First-principles data

| Compound | Symmetry | System | Method | Result |
|---|---|---|---|---|
| GeSnO3 | R-3c | - | DFT-PBEsol | lowest ω_opt(Γ) (< 0 if imaginary) -129.3 cm⁻¹; mean high-frequency relative permittivity 6.821; orientationally averaged refractive index in the long-wavelength limit 2.612; optical birefringence (extraordinary minus ordinary) -0.090 |
| MgHg3S2Te2 | Pm | -0.8% biaxial strain in the (001) plane | DFT-PBEsol | E_strained − E_unstrained 0.705 meV atom⁻¹; mean in-plane stress (negative in compression) -0.485 GPa |
| rhombohedral KRhSe2 | R3m | -1.5% (0001) biaxial strain | PBEsol+DMFT | maximum long-time d-shell magnetic moment in the paramagnetic phase 0.000 μB; highest instantaneous on-site magnetic moment of the d electrons 1.162 μB |
| cubic Zn2CuAs | Fm-3m | - | DFT (LDA) | electronic density of states near the Fermi level (within about 0.2 eV) 0.217 states/eV per atom; mean Fermi speed 8.338 10⁵ m/s |